Computed values

missing O atom with S added, near the boundary of amorphous HfO2 on amorphous In2O3, 2.4 Å from interface 1 on the amorphous In2O3 side by HSE (remark: one site in one model; a lower structure may be missing; includes a wider rearrangement of the stack; not checked against measurements) => E_bind of S (isolated-atom reference, positive = stable against loss of the atom), same charge +2 with and without the atom 1.63 eV
Si4O5N2 on a Si(001) substrate, Si dangling bond (backed by three Si, a model of the Pb1 centre) with added S near the interface, d_int = 1.1 Å (in Si, from interface #2) by r²SCAN (remark: one site in one model; the site was built around H, so may be tight; a lower structure may be missing; the passivant also bonds to other atoms; not checked against measurements) => E_bind of S (isolated-atom reference, positive = stable against loss of the atom), same charge +1 with and without the atom 3.24 eV, E_bind of S (isolated-atom reference, positive = stable against loss of the atom), same charge 0 with and without the atom 2.76 eV, E_bind of S (isolated-atom reference, positive = stable against loss of the atom), same charge -1 with and without the atom 3.04 eV, energy required to remove S as a free atom with EF at the top of the Si valence band 3.09 eV, energy required to remove S as a free atom with EF at the center of the Si bandgap 2.76 eV, energy required to remove S as a free atom with EF at the bottom of the Si conduction band 2.92 eV